According to HSE, a N-on-Ga antisite (N<sub>Ga</sub>) in gallium(III) nitride (in its lowest form at each charge) (remark: not checked against measurements) has a lowest principal value of the elastic dipole tensor for q = +1, E<sub>F</sub> = E<sub>VBM</sub> (positive = expansive) of -14.5 eV, a second-largest principal value of the elastic dipole tensor P<sub>ij</sub> at q = +1 with the Fermi level at the valence band edge (positive sign for expansion) of -14.5 eV and a most positive principal value of the elastic dipole tensor for charge state +1, Fermi level pinned at the VBM (positive for an expansive defect) of 2.0 eV. According to r²SCAN, interstitial Ga in hexagonal La2O3 (P-3m1) (in the lowest form on its migration path) (remark: a rival form or path lies close; not checked against measurements) has a lowest principal value of the elastic dipole tensor for q = +1, E<sub>F</sub> = E<sub>VBM</sub> (positive = expansive) of 8.3 eV, a second-largest principal value of the elastic dipole tensor P<sub>ij</sub> at q = +1 with the Fermi level at the valence band edge (positive sign for expansion) of 8.9 eV and a most positive principal value of the elastic dipole tensor for charge state +1, Fermi level pinned at the VBM (positive for an expansive defect) of 17.3 eV. According to r²SCAN, Al on In's site next to N on O's site in bixbyite In2O3 (Ia-3) (in its lowest form at each charge) (remark: the supercell may bias an open shell's anisotropy; not checked against measurements) has a lowest principal value of the elastic dipole tensor for q = +2, E<sub>F</sub> = E<sub>VBM</sub> (positive = expansive) of -7.3 eV, a second-largest principal value of the elastic dipole tensor P<sub>ij</sub> at q = +2 with the Fermi level at the valence band edge (positive sign for expansion) of -3.2 eV and a most positive principal value of the elastic dipole tensor for charge state +2, Fermi level pinned at the VBM (positive for an expansive defect) of 5.0 eV. According to GGA-PBEsol, a Ge–vacancy defect pair (Ge<sub>Si</sub>–V<sub>Si</sub>) in 4H-carborundum (P6<sub>3</sub>mc, #186) (in the lowest form on its migration path) (remark: a rival form or path lies close; the pair may not be bound; the supercell may bias an open shell's anisotropy; not checked against measurements) has a lowest principal value of the elastic dipole tensor for q = -2, E<sub>F</sub> = E<sub>VBM</sub> (positive = expansive) of 3.5 eV, a second-largest principal value of the elastic dipole tensor P<sub>ij</sub> at q = -2 with the Fermi level at the valence band edge (positive sign for expansion) of 4.7 eV and a most positive principal value of the elastic dipole tensor for charge state -2, Fermi level pinned at the VBM (positive for an expansive defect) of 15.9 eV. According to r²SCAN, Fe at an interstitial site (Fe<sub>i</sub>) in α-quartz silicon dioxide (in the lowest form on its migration path) (remark: the supercell may bias an open shell's anisotropy; not checked against measurements) has a lowest principal value of the elastic dipole tensor for q = +1, E<sub>F</sub> = E<sub>VBM</sub> (positive = expansive) of 1.0 eV, a second-largest principal value of the elastic dipole tensor P<sub>ij</sub> at q = +1 with the Fermi level at the valence band edge (positive sign for expansion) of 1.5 eV and a most positive principal value of the elastic dipole tensor for charge state +1, Fermi level pinned at the VBM (positive for an expansive defect) of 5.4 eV. At the DD-r2SCAN level, C on O's site next to Si on Hf's site in HfZrO4 (Pc) (an ordered alloy, in its lowest form at each charge) (remark: not checked against measurements) shows a lowest principal value of the elastic dipole tensor for q = -2, E<sub>F</sub> = E<sub>VBM</sub> (positive = expansive) of 5.7 eV, a second-largest principal value of the elastic dipole tensor P<sub>ij</sub> at q = -2 with the Fermi level at the valence band edge (positive sign for expansion) of 12.0 eV and a most positive principal value of the elastic dipole tensor for charge state -2, Fermi level pinned at the VBM (positive for an expansive defect) of 22.3 eV. According to DD-r2SCAN, interstitial H in monoclinic HfO2 (P21/c) (in its lowest form at each charge) (remark: not checked against measurements) has a lowest principal value of the elastic dipole tensor for q = -1, E<sub>F</sub> = E<sub>VBM</sub> (positive = expansive) of -1.7 eV, a second-largest principal value of the elastic dipole tensor P<sub>ij</sub> at q = -1 with the Fermi level at the valence band edge (positive sign for expansion) of 3.6 eV and a most positive principal value of the elastic dipole tensor for charge state -1, Fermi level pinned at the VBM (positive for an expansive defect) of 9.7 eV. According to GGA-PBEsol, interstitial F in C (Fd-3m) (in the lowest form on its migration path) (remark: depends on the cell's size; a rival form or path lies close; the same calculation in r2SCAN missed its lab check) has a lowest principal value of the elastic dipole tensor for q = -1, E<sub>F</sub> = E<sub>VBM</sub> (positive = expansive) of 10.1 eV, a second-largest principal value of the elastic dipole tensor P<sub>ij</sub> at q = -1 with the Fermi level at the valence band edge (positive sign for expansion) of 25.5 eV and a most positive principal value of the elastic dipole tensor for charge state -1, Fermi level pinned at the VBM (positive for an expansive defect) of 71.6 eV. At the r²SCAN level, O-site C (C<sub>O</sub>) in beta-gallia (C2/m, #12) (in its lowest form at each charge) (remark: not checked against measurements) shows a lowest principal value of the elastic dipole tensor for q = +4, E<sub>F</sub> = E<sub>VBM</sub> (positive = expansive) of 4.2 eV, a second-largest principal value of the elastic dipole tensor P<sub>ij</sub> at q = +4 with the Fermi level at the valence band edge (positive sign for expansion) of 11.1 eV and a most positive principal value of the elastic dipole tensor for charge state +4, Fermi level pinned at the VBM (positive for an expansive defect) of 17.0 eV. According to RPBE, a Pd–vacancy defect pair (Pd<sub>Co</sub>–V<sub>Co</sub>) in CaF2-type cobalt disilicide (in the lowest form on its migration path) (remark: not checked against measurements) has a minimum principal component of the elastic dipole tensor (positive = expansive) of 2.0 eV, an intermediate eigenvalue of the elastic dipole tensor (positive for lattice expansion) of 3.7 eV and a largest principal value of the elastic dipole tensor (positive for lattice expansion) of 4.3 eV. At the HSE level, a F–O defect pair (F<sub>i</sub>–O<sub>i</sub>) in elemental silicon (in its lowest form at each charge) shows a lowest principal value of the elastic dipole tensor for q = -1, E<sub>F</sub> = E<sub>VBM</sub> (positive = expansive) of 2.7 eV, a second-largest principal value of the elastic dipole tensor P<sub>ij</sub> at q = -1 with the Fermi level at the valence band edge (positive sign for expansion) of 5.1 eV and a most positive principal value of the elastic dipole tensor for charge state -1, Fermi level pinned at the VBM (positive for an expansive defect) of 18.3 eV. According to HSE, a Ti–vacancy defect pair (Ti<sub>Y</sub>–V<sub>Y</sub>) in cubic yttrium(III) oxide (Ia-3, #206) (in the lowest form on its migration path) (remark: a rival form or path lies close; not checked against measurements) has a lowest principal value of the elastic dipole tensor for q = -2, E<sub>F</sub> = E<sub>VBM</sub> (positive = expansive) of -7.7 eV, a second-largest principal value of the elastic dipole tensor P<sub>ij</sub> at q = -2 with the Fermi level at the valence band edge (positive sign for expansion) of -2.7 eV and a most positive principal value of the elastic dipole tensor for charge state -2, Fermi level pinned at the VBM (positive for an expansive defect) of 3.2 eV. According to GGA-PBEsol, interstitial Cl in diamond-cubic Ge (Fd-3m) (in the lowest form on its migration path) (remark: a rival form or path lies close; the same calculation in r2SCAN missed its lab check) has a lowest principal value of the elastic dipole tensor for q = +1, E<sub>F</sub> = E<sub>VBM</sub> (positive = expansive) of 5.4 eV, a second-largest principal value of the elastic dipole tensor P<sub>ij</sub> at q = +1 with the Fermi level at the valence band edge (positive sign for expansion) of 6.6 eV and a most positive principal value of the elastic dipole tensor for charge state +1, Fermi level pinned at the VBM (positive for an expansive defect) of 22.2 eV. According to HSE, a vacancy–vacancy defect pair (V<sub>Mg</sub>–V<sub>O</sub>) in magnesia (in its lowest form at each charge) (remark: not checked against measurements) has an algebraically smallest eigenvalue of P<sub>ij</sub>, the elastic dipole tensor, in the 0 charge state (positive if the crystal expands) of 0.6 eV, an intermediate eigenvalue of the elastic dipole tensor in charge state 0 (positive for lattice expansion) of 6.0 eV and a maximum eigenvalue of the elastic dipole tensor P<sub>ij</sub> for q = 0 (positive = expansive) of 6.0 eV. According to HSE, a vacancy–H defect pair (V<sub>In</sub>–H<sub>i</sub>) in indium(III) phosphide (in its lowest form at each charge) has a lowest principal value of the elastic dipole tensor for q = -1, E<sub>F</sub> = E<sub>VBM</sub> (positive = expansive) of -4.8 eV, a second-largest principal value of the elastic dipole tensor P<sub>ij</sub> at q = -1 with the Fermi level at the valence band edge (positive sign for expansion) of -3.1 eV and a most positive principal value of the elastic dipole tensor for charge state -1, Fermi level pinned at the VBM (positive for an expansive defect) of -1.7 eV. According to DD-r2SCAN, a Cl–vacancy defect pair (Cl<sub>O</sub>–V<sub>O</sub>) in corundum (aluminium oxide) (in its lowest form at each charge) (remark: the supercell may bias an open shell's anisotropy; not checked against measurements) has an algebraically smallest eigenvalue of P<sub>ij</sub>, the elastic dipole tensor, in the 0 charge state (positive if the crystal expands) of 17.2 eV, an intermediate eigenvalue of the elastic dipole tensor in charge state 0 (positive for lattice expansion) of 25.8 eV and a maximum eigenvalue of the elastic dipole tensor P<sub>ij</sub> for q = 0 (positive = expansive) of 27.6 eV. According to GGA-PBEsol, a Cu–vacancy defect pair (Cu<sub>Au</sub>–V<sub>Au</sub>) in gold (in the lowest form on its migration path) (remark: a rival form or path lies close; this method missed its lab check) has a minimum principal component of the elastic dipole tensor (positive = expansive) of -12.6 eV, an intermediate eigenvalue of the elastic dipole tensor (positive for lattice expansion) of -12.5 eV and a largest principal value of the elastic dipole tensor (positive for lattice expansion) of -12.5 eV. According to DD-r2SCAN, Sn on Si's site in β-Si3N4 (P63/m) (in its lowest form at each charge) (remark: not checked against measurements) has an algebraically smallest eigenvalue of P<sub>ij</sub>, the elastic dipole tensor, in the 0 charge state (positive if the crystal expands) of 16.7 eV, an intermediate eigenvalue of the elastic dipole tensor in charge state 0 (positive for lattice expansion) of 19.9 eV and a maximum eigenvalue of the elastic dipole tensor P<sub>ij</sub> for q = 0 (positive = expansive) of 20.8 eV. At the HSE level, Ga-site Hg (Hg<sub>Ga</sub>) in indium gallium zinc oxide (P2/m, #10) (with its cations ordered, in its lowest form at each charge) (remark: the supercell may bias an open shell's anisotropy; not checked against measurements) shows an algebraically smallest eigenvalue of P<sub>ij</sub>, the elastic dipole tensor, in the 0 charge state (positive if the crystal expands) of 10.5 eV, an intermediate eigenvalue of the elastic dipole tensor in charge state 0 (positive for lattice expansion) of 13.2 eV and a maximum eigenvalue of the elastic dipole tensor P<sub>ij</sub> for q = 0 (positive = expansive) of 14.4 eV. According to GGA-PBEsol, an Al–vacancy defect pair (Al<sub>Ta</sub>–V<sub>Ta</sub>) in bcc tantalum metal (in the lowest form on its migration path) (remark: a rival form or path lies close; this method missed its lab check) has a minimum principal component of the elastic dipole tensor (positive = expansive) of -14.0 eV, an intermediate eigenvalue of the elastic dipole tensor (positive for lattice expansion) of -14.0 eV and a largest principal value of the elastic dipole tensor (positive for lattice expansion) of -12.0 eV. At the r²SCAN level, B at an interstitial site (B<sub>i</sub>) in rutile stannic oxide (P4<sub>2</sub>/mnm, #136) (in the lowest form on its migration path) (remark: not checked against measurements) shows a lowest principal value of the elastic dipole tensor for q = +3, E<sub>F</sub> = E<sub>VBM</sub> (positive = expansive) of 3.5 eV, a second-largest principal value of the elastic dipole tensor P<sub>ij</sub> at q = +3 with the Fermi level at the valence band edge (positive sign for expansion) of 3.5 eV and a most positive principal value of the elastic dipole tensor for charge state +3, Fermi level pinned at the VBM (positive for an expansive defect) of 9.8 eV. According to HSE, a vacancy–H defect pair (V<sub>N</sub>–H<sub>i</sub>) in cubic boron nitride (in its lowest form at each charge) (remark: not checked against measurements) has an algebraically smallest eigenvalue of P<sub>ij</sub>, the elastic dipole tensor, in the 0 charge state (positive if the crystal expands) of -7.1 eV, an intermediate eigenvalue of the elastic dipole tensor in charge state 0 (positive for lattice expansion) of -7.1 eV and a maximum eigenvalue of the elastic dipole tensor P<sub>ij</sub> for q = 0 (positive = expansive) of 24.7 eV. At the GGA-PBEsol level, an Ag–vacancy defect pair (Ag<sub>Ni</sub>–V<sub>Ni</sub>) in MnP-type nickel monosilicide (Pnma, #62) (in the lowest form on its migration path) (remark: a rival form or path lies close; not checked against measurements) shows a minimum principal component of the elastic dipole tensor (positive = expansive) of 2.9 eV, an intermediate eigenvalue of the elastic dipole tensor (positive for lattice expansion) of 4.5 eV and a largest principal value of the elastic dipole tensor (positive for lattice expansion) of 4.6 eV. According to r²SCAN, Ti-site Ni (Ni<sub>Ti</sub>) in C54 titanium disilicide (remark: not checked against measurements) has a minimum principal component of the elastic dipole tensor (positive = expansive) of -7.6 eV, an intermediate eigenvalue of the elastic dipole tensor (positive for lattice expansion) of -4.6 eV and a largest principal value of the elastic dipole tensor (positive for lattice expansion) of -2.5 eV.